DFT results

La2PbTiO6 (space group R3), P substituting for O (site 1 of 2), 1 in 24 | mTASK | theoretical width of the largest electronic gap close to E_F: 1.309 eV | theoretical ε(lowest unoccupied) − ε(highest occupied): 1.219 eV
Zr4Ag3 (space group I4/mmm, tetragonal) | DFT-PBEsol | mean atomic volume: 19.9 Å^3/atom
Cu3InSe4 (space group I-42m) | DFT-r2SCAN | unit-cell parameter a: 5.638 Å | lattice constant c: 11.20 Å | volumetric mass density: 5.798 g/cm3 | mean nearest-neighbor separation: 2.409 Å | shortest nearest-neighbor distance: 2.379 Å
In4Al3P4As3 (space group P1), neutral In vacancy (site 1 of 4), 28-atom cell, from the pure elements | DFT-HSE06 (remark: doubtful: it includes the strain energy of another functional's geometry) | formation enthalpy: 4.83 eV